With r²SCAN, we obtain for trigonal Ba$_{2}$SrSb$_{2}$(10$\bar{1}$1) in P$\bar{3}$m1 (12.3 Å film) an ionisation energy of 2.74 eV.
With r²SCAN, we obtain for Cd substituting for Al in LaNiAl in P21/c (1 in 8) a substitutional energy of 0.82 eV.
With HSE06, we obtain for a substitutional gold impurity at the indium site (Au$_{\mathrm{In}}$) in damiaoite (PtIn$_{2}$) (1 in 16) an electronic DOS in a window of about ±0.4 eV centered on the Fermi energy of 0.338 states/eV per atom.
Calculations on triclinic KHSe$_{3}$ in P$\bar{1}$ with PET-OMat-S (machine-learned potential) (remark: doubtful: it relaxed to a cell whose proportions differ from the given one's by over 8%; without LO-TO splitting) yield a highest Γ-point phonon frequency of 2208 cm⁻¹.
Calculations on a substitutional titanium impurity at the zirconium site (Ti$_{\mathrm{Zr}}$) (next to 2 Nb and 6 Rh) in monoclinic Zr$_{6}$NbRh$_{5}$ in C2/m (1 in 12) with r²SCAN yield a lattice parameter a of 8.098 Å, a cell parameter along the b axis of 13.83 Å, a c-axis length of 4.601 Å, an avg. dopant–NN distance (8 neighbors) of 2.810 Å and a relative variation of the volume per atom of -1.276 %.
Calculations on orthorhombic Sr$_{2}$Cu(010) in Pnma (4.3 Å film) with HISS yield a work function Φ of 2.54 eV.
With rVV10, we obtain for monoclinic TiNbSi$_{4}$(110) in C2/m (10.2 Å film) (remark: doubtful: it includes the strain energy of another functional's geometry) a surface energy per unit area of 1.78 J/m^2.
Calculations on Au substituting for Ni in inverse spinel NiFe2O4 in Imma (1 in 4) with optB88-vdW (remark: doubtful: the moment doesn't fit the electron count, so bands are partly filled on this k-mesh) yield a net spin magnetisation per cell of 39.34 μB and a maximum local spin moment of 3.795 μB.
Calculations on tetragonal Ca$_{4}$Co$_{4}$BC$_{3}$ in I4mm with GGA-PBEsol yield an atomic volume of 15.4 A^3/atom.
Calculations on hexagonal LiCo$_{6}$Ge$_{6}$(10$\bar{1}$1) in P6/mmm (7.5 Å film) with GGA-PBEsol yield an electronic DOS in a window of about ±0.2 eV centered on the Fermi energy of 0.806 states/eV per atom.
Calculations on tetragonal PdNi$_{2}$Al$_{3}$ in P4/mmm with LDA (remark: doubtful: it includes the strain energy of another functional's geometry) yield an E$_{form}$ of -0.76 eV atom⁻¹.
Calculations on a substitutional cadmium impurity at the scandium site (Cd$_{\mathrm{Sc}}$) in a sheet of scandium(III) selenide (1 in 14) with GGA-PBEsol (remark: doubtful) yield a work function Φ of 6.37 eV.